Ga3Se2S (Cm), sheet, 1 layer by PBE+D3(BJ) => mean NN distance 2.418 Å, geometric thickness (center to center of the outermost atoms) 4.927 Å, unit cell dimension a 3.727 Å, b-axis lattice constant 19.29 Å
GaSc₂N₃, (101̄0) thin film, ~8 Å thick ({211} of the parent cubic lattice) by DFT (PBEsol) => E_vac − E_CBM 3.45 eV
B2 CoFe by r2SCAN meta-GGA (remark: doubtful) => density of states within about 0.4 eV of the Fermi energy 0.366 states/eV per atom, spin polarisation near the Fermi level -28.74 %
BiSbTe₃ (R3m), nanosheet, 1L by PBE+D3(BJ) => mean NN distance 3.051 Å, geometric thickness (center to center of the outermost atoms) 7.500 Å, unit cell dimension a 4.290 Å